r2SCAN+rVV10 run on amorphous SiO2 surface bearing 4.1 OH per square nanometer, etch step (*O)SiF3 + HCOOH(g) → *OH + SiF3(OCHO)(g) (HCOOH breaking the last Si-O back bond; once the site has reacted with 2 HF), at the Si atom initially coordinated to three F at 1.56, 1.57 and 1.57 Å and one O at 1.60 Å, breaking the 1.60 Å bond, 1.45 nm² supercell (remark: one patch of a glass that a learned potential made; one site of one small amorphous model; the surface is metastable, as it has a lower form) finished: length of the new oxygen–hydrogen bond in the reaction product = 0.97 Å